Calculated properties

dimerized Si(100) (2×1) with a single Br chemisorbed on every dimer atom, one impact of a neutral 50 eV Ar atom, tilted 55° from normal incidence, impact parameter 1.80 Å relative to Br 2.1 Å above the top and 1.84 Å relative to Br 2.1 Å above the top, 0 K, depth referenced to the highest host atom (negative above) | r2SCAN molecular dynamics (remark: one trajectory, not a mean) | potential energy gain after 26 fs: 3.14 eV | potential energy gain after 30.4 fs: 6.95 eV | potential energy gain after 77.1 fs: 4.72 eV | potential energy gain after 104.2 fs: 22.37 eV | potential energy gain after 133.9 fs: 16.30 eV | potential energy gain after 224.8 fs: 25.49 eV
bare α-quartz SiO2(0001), closed by siloxane bridges, one impact of a neutral 25 eV Ar atom, normally incident, aimed 1.66 Å from a top-layer O atom and 1.59 Å from one 0.2 Å deep, substrate temperature 0 K, depths relative to the highest substrate atom, negative above it | r2SCAN molecular dynamics (remark: one trajectory, not a mean) | potential energy gain after 1.2 fs: -0.03 eV | potential energy gain after 7.1 fs: 0.15 eV | potential energy gain after 13.1 fs: 1.40 eV | potential energy gain after 19.4 fs: 5.52 eV | potential energy gain after 22.2 fs: 7.48 eV | potential energy gain after 26.8 fs: 8.87 eV
hydroxylated monoclinic HfO2(001), with 7.6 bridging OH per nm², then modified (OH replaced by Br: 5.7 per nm²), recoil ejection of HfBr from the surface, single trajectory, E_recoil = 15.82 eV, HfBr with its bridging ligands kicked collectively along the outward normal, 4 Hf–O + 1 Hf–Br + 1 Br–Hf bonds to the surface, Hf depth 2.67 Å below the top atom, cell area 1.06 nm², 0 K | r2SCAN molecular dynamics (remark: may be off, as the trajectory didn't conserve energy well) | potential energy gain after 16.3 fs: 1.70 eV | potential energy gain after 31.3 fs: 3.69 eV | potential energy gain after 50.8 fs: 5.51 eV | potential energy gain after 71.8 fs: 7.43 eV | potential energy gain after 98.8 fs: 9.50 eV | potential energy gain after 128.8 fs: 10.75 eV
MgO(100) with each replaced O exchanged for 2 F, 5.7 per nm², starting from the bare surface, recoil ejection of MgF from the surface, single trajectory, E_recoil = 16.85 eV, MgF with its bridging ligands kicked collectively along the outward normal, 1 Mg–O + 3 Mg–F + 2 F–Mg bonds to the surface, Mg depth 0.16 Å below the top atom, cell area 1.41 nm², 0 K | r2SCAN molecular dynamics | potential energy gain after 6.25 fs: 0.88 eV | potential energy gain after 12.56 fs: 2.40 eV | potential energy gain after 18.97 fs: 3.94 eV | potential energy gain after 25.47 fs: 5.18 eV | potential energy gain after 33.14 fs: 6.25 eV | potential energy gain after 41.96 fs: 7.16 eV
clean Mo(110) surface after addition of 7.2 H/nm², recoil ejection of H from the surface, single recoil event of 3.318 eV, outermost H knocked outward at 0° to the surface normal, 3 H-Mo bonds to the substrate, 0.84 nm² supercell at 0 K | r2SCAN molecular dynamics | potential energy gain after 2.19 fs: 0.51 eV | potential energy gain after 4.73 fs: 1.52 eV | potential energy gain after 7.45 fs: 2.33 eV | potential energy gain after 12.22 fs: 2.88 eV | potential energy gain after 19.29 fs: 3.08 eV
uncovered Cu(111) substrate, one impact of a neutral 25 eV O atom, incidence ⊥ surface, two top-layer Cu atoms 0.71 and 1.90 Å off the incident axis, slab T = 0 K, depth from the top host atom (+ below, − above) | r2SCAN molecular dynamics (remark: the total energy wasn't well conserved; one trajectory, not a mean) | potential energy gain after 0.5 fs: 0.17 eV | potential energy gain after 4.1 fs: -1.63 eV | potential energy gain after 7.6 fs: -3.37 eV | potential energy gain after 11.3 fs: 6.99 eV | potential energy gain after 12.6 fs: 10.30 eV | potential energy gain after 16.1 fs: -1.66 eV